Calculated properties

a free-standing (110) film of 8 cation layers cut from monoclinic (P21/c) Hf0.5Zr0.5O2, Hf and Zr in alternate planes, with 1 HCl taken up on each face per 38 Å² cell | r2SCAN+rVV10 (remark: not checked against measurements) | surface formation energy (mean of both faces, relative to the crystal and free HCl at 0 K): 0.75 J/m² | energy with respect to the bulk monoclinic (P21/c) phase and isolated HCl at 0 K: 224.8 meV per cation | parent-crystal ΔE vs. bulk monoclinic (P21/c): 0.4 meV per cation | ΔE_ads per HCl vs. the bare slab (exothermic if negative): -2.506 eV
free-standing cubic (P-43m) ZrO2(111) slab with 5 cation layers, -4.5% biaxial strain, clean surfaces, symmetry-constrained | PBEsol on r2SCAN+rVV10 geometries (remark: not checked against measurements; keeps its phase only while its symmetry is held) | surface formation energy (mean of both faces, relative to the equally strained crystal): 0.75 J/m² | relative energy (unstrained monoclinic P21/c bulk taken as zero): 383.0 meV per cation | vacuum level step across the film (positive-polarization side minus negative-polarization side): 0.34 eV